DFT results

We ran DFT (r2SCAN) on ordered Sr0.5Ca0.5InSn4 (No. 12) and found that its volume per atom is 29 A^3/atom.
We ran r²SCAN+rVV10 on SrNbNiAs2 (I-4m2) and found that its formation energy from the elements is -0.8 eV atom⁻¹.
When Mg4NiGa (No. 97) is calculated with DFT (r2SCAN), the mean density of states in a window of roughly ±0.2 eV centred on EF is 0.357 states/eV per atom.
When MgTe (R-3m) (-2% uniaxial strain along [11-20]) is calculated with rVV10, the theoretical band-gap energy is 1.8 eV. In the lab, unstrained MgTe (phase not stated) shows a band gap of 3.49 eV.
We ran optB86b-vdW on NbZrSnSe6 (R3) and found that its mean density of states in a window of roughly ±0.2 eV centred on EF is 0.306 states/eV per atom.
When PtAg4Sn (No. 12) is calculated with DFT (r2SCAN) (remark: without LO-TO splitting), the ω_max(Γ) is 176 cm⁻¹.
We ran MS-PBEl on Re5Ga (Cmmm) (+1.5% biaxial strain in the (100) plane) and found that its mean density of states in a window of roughly ±0.2 eV centred on EF is 0.981 states/eV per atom.
We ran hybrid DFT (HSE06) on ordered LaMo0.5W0.5N3 (No. 6) and found that its formation energy from the elements is -1.0 eV atom⁻¹.
When Hf3TaN4 (Pmm2) (+1.5% uniaxial strain along [100]) is calculated with rev-vdW-DF2, the mean density of states in a window of roughly ±0.2 eV centred on EF is 0.311 states/eV per atom.
When V4Rh4Ga2BiSb (No. 82) is calculated with DFT (LDA) (remark: doubtful: it includes the strain energy of another functional's geometry), the formation energy from the elements is -0.2 eV atom⁻¹.
We ran LAK on NbRu2Pt (No. 123) (+2.25% shear strain between [100] and [001]) and found that its mean density of states in a window of roughly ±0.2 eV centred on EF is 0.715 states/eV per atom, its average vF is 4.776 10⁵ m/s, its energy difference ΔE with respect to the unstrained lattice is 4.691 meV atom⁻¹ and its shear stress σs is 4.395 GPa.
We ran AM05 on NbVF6 (No. 139) (+1% uniaxial strain along [110]) and found that its mean density of states in a window of roughly ±0.4 eV centred on EF is 0.525 states/eV per atom and its largest atomic spin magnetic moment is 2.283 μB.
When ordered AuIn0.5Ga0.5Te2 (No. 82) (at 8 GPa) is calculated with MS0, the volume per atom is 28 A^3/atom.
When BaAg2Si2 (No. 139) (+2% biaxial strain in the (110) plane) is calculated with DFT (r2SCAN), the theoretical band-gap energy is 0.0 eV.
When RbO2Cl (No. 63) (-1% biaxial strain in the (001) plane) is calculated with DFT (PBEsol), the average ε∞ is 2.620 and the polarization-averaged long-wavelength refractive index is 1.619.
When Ag3SO4F (No. 215) (at 8 GPa) is calculated with DFT (r2SCAN) (remark: without LO-TO splitting), the ω_max(Γ) is 1096 cm⁻¹.